[MACE-MPA-0 (machine-learned potential)] monoclinic BeZnTe2 (space group Cm, No. 8): energy relative to the Pna21 order = 27.23 meV/atom
[LDA] orthorhombic silver indium telluride (space group Pmc2_1, No. 26): energy relative to the Pna21 order = 2.937 meV/atom